gaseous MoCl3Br⁻, quartet, anion of: bromotrichloromolybdenum / ωB97X-D3(BJ) / Hirshfeld atomic charge of Mo 0.42 e / least positive chlorine partial atomic charge (Hirshfeld) -0.39 e / maximum Cl partial atomic charge (Hirshfeld) -0.32 e / Hirshfeld atomic charge of Br -0.40 e / Hirshfeld spin population ρ_spin(Mo) 2.47 / minimum Hirshfeld spin population on any Cl atom 0.12
gaseous MoCl2(OMe)⁺, triplet, cation of: dichloro(methoxo)molybdenum / ωB97X-D3(BJ) / Hirshfeld atomic charge of Mo 0.90 e / net charge on each Cl atom from Hirshfeld population analysis -0.03 e / Hirshfeld charge of the OMe group 0.16 e / Hirshfeld spin population ρ_spin(Mo) 1.80 / Hirshfeld spin population on each Cl atom 0.11 / Hirshfeld spin pop. on OMe -0.03
gaseous MoCp(CO)3, name: tricarbonyl(cyclopentadienyl)molybdenum / ωB97X-D3(BJ) / Hirshfeld atomic charge of Mo 0.32 e / Hirshfeld charge on the Cp ligand -0.02 e / lowest CO ligand charge (Hirshfeld) -0.11 e / highest net charge on an individual carbonyl ligand from Hirshfeld population analysis -0.10 e / Hirshfeld spin population ρ_spin(Mo) 0.60 / Hirshfeld spin on Cp 0.08